First-principles data

## Ag1 Cr1 Sr1 Te3(001) surface [P2₁/m], 9.4 Å thick
r2SCAN+rVV10 results
E_surf: 0.50 J/m2

## Zr3TaSe8 [R-3m], sheet, 1 layer
HSE06+D3(BJ) results
computed band gap E_g: 0.00 eV

## lanthanum disilicate(110) surface [C2/m], 5.7 Å thick
HSE06 results
average nearest-neighbor distance ⟨d_NN⟩: 1.755 angstrom
height difference between the highest and lowest nuclei in the film: 4.164 angstrom
minimum atomic pair distance r_min: 1.621 angstrom

## Ba3 Ge4(100) surface [Immm], 10.6 Å thick
HSE06 results
computed band gap E_g: 0.00 eV

## Hf2 S3 Se3 V1 [Cm]
HSE12s results
magnetization M: 0.19 Bohr magnetons per atom

## In1 La1 O1 Se2(100) surface [P4/nmm], 8.2 Å thick
LDA results
VBM depth below vacuum: 4.87 eV

## ZrS2I2 [C2/m]
HSE06+D3(BJ) results
computed widest band gap in the vicinity of the Fermi level: 2.199 eV
computed HOMO-LUMO energy gap ΔE_HL: 2.199 eV

## V2W, (10-10) film, about 11 Å thick ({211} on the underlying cubic axes), with Nb for the outermost V
HISS+SOC results
computed band gap E_g: 0.00 eV

## C1 Cl1 O2 Pb1 [C2/m]
GW (G0W0 from HSE06) results
computed widest band gap in the vicinity of the Fermi level: 5.548 eV
computed HOMO-LUMO energy gap ΔE_HL: 5.548 eV

## Al2 As2 In1 Sb1(100) surface [I4̄m2], 4.2 Å thick
HSE06 results
average nearest-neighbor distance ⟨d_NN⟩: 2.487 angstrom
height difference between the highest and lowest nuclei in the film: 3.451 angstrom
minimum atomic pair distance r_min: 2.395 angstrom

## Pd1 V1(001) surface [P4/nmm], 11.9 Å thick
MEAM (force field) results
E_surf: 2.47 J/m2

## Mg1 O4 V2 [I4₁/amd], point defect Sb_V, 1 out of 8
v2-sregTM results
average DOS within approximately ±0.4 eV of the Fermi level: 0.300 states/eV per atom
spin polarization near the Fermi level: 19.65 %
net magnetic moment of the simulation cell (spin only): 3.041 Bohr magnetons
largest local spin magnetic moment μ_spin: 2.046 Bohr magnetons